First-principles data

| Crystal | Space group | Theory | Remark | Result |
|---|---|---|---|---|
| Ag₃Po₂Cl₂ | C2/m, #12 | r²SCAN+rVV10 | - | interband imaginary permittivity ε″ at 3 eV 4.3; interband imaginary permittivity ε″ at 5 eV 6.1 |
| Sc₆CSb₂ | Fm3̄m, #225 | r2SCAN | - | average on-site plus induced spin moment μ_s per Sc 0.68 Bohr magnetons |
| TiHfB₃ | Cmcm, #63 | r2SCAN | - | E_form -0.94 eV/atom |
| SrYNiTe3 | C2/m | r²SCAN+rVV10 | - | electric field gradient V_zz at Sr -2.37 ×10²¹ V/m²; asymmetry parameter η of the Sr EFG tensor 0.63; magnitude of C_Q(Sr) 17.5 MHz; highest pure quadrupole resonance frequency of strontium 2.82 MHz; electric field gradient V_zz at Ni 11.2 ×10²¹ V/m²; asymmetry parameter η of the Ni EFG tensor 0.22 |
| MoCu₃La₄O₁₂ | P2₁/m, #11 | r2SCAN | - | E_form -2.57 eV/atom |
| Ag2SiTe3 | Cmc21 | r²SCAN+rVV10 | - | hole effective mass along a 0.40 m_0; effective mass of holes in the b direction 0.71 m_0; c-axis hole mass m_h,c 0.79 m_0 |
| Ta3PdAg | I4mm | r2SCAN | - | avg. Bader vol. (Ta) 16.6 Å^3; avg. Bader vol. (Pd) 18.1 Å^3; avg. Bader vol. (Ag) 17.7 Å^3 |
| ordered Mg₁.₅Zn₀.₅In | P4/mmm, #123 | r2SCAN | - | Zn 3d electron count per atom (filled states) 10; zinc 3d band centre (filled states only, Fermi level at zero) -7.62 eV; In 5s electron count per atom (filled states) 1.4; indium 5s band centre (filled states only, Fermi level at zero) -5.46 eV; In 5p electron count per atom (filled states) 2.8; indium 5p band centre (filled states only, Fermi level at zero) -3.08 eV |
| MnMg₃₀SrO₃₂ | P4/mmm, #123 | HSE06 | - | calculated energy band gap 4.18 eV |
| V₂ThSi₂C | P4/mmm, #123 | r2SCAN | - | magnitude of the V spin magnetic moment with spin-orbit coupling 0.48 Bohr magnetons |
| Mn₅MgO₉F | P1, #1 | r²SCAN+U | - | cell volume per atom 11.6 A^3/atom |
| ordered Cd₀.₂₅Zn₀.₇₅Se | P4̄3m, #215 | r2SCAN | - | m_e* 0.13 m_0 |
| Zn₂AuLa₆ | Fmmm, #69 | r2SCAN | - | La 5d contribution to N(E_F) in states per eV per La atom 0.92; La 4f contribution to N(E_F) in states per eV per La atom 0.096; Au 5d contribution to N(E_F) in states per eV per Au atom 0.14; Zn 3d contribution to N(E_F) in states per eV per Zn atom 0.013 |
| SnPd₄Mg₃ | I4/mmm, #139 | r2SCAN | metallic, and in good metals electrons carry most of the heat | bulk/shear modulus ratio 3.29; longitudinal speed of sound 4.49 km/s; transverse speed of sound 2.09 km/s; average acoustic velocity 2.35 km/s; Debye temperature T_D 276 K; κ_min 0.75 W/m-K |
| PtCeH₅ | Imm2, #44 | r2SCAN | - | E_form -0.52 eV/atom |
| Sn₂IrTi₆ | P6̄2m, #189 | r2SCAN | - | net magnetic moment μ 0.00 Bohr magnetons per atom |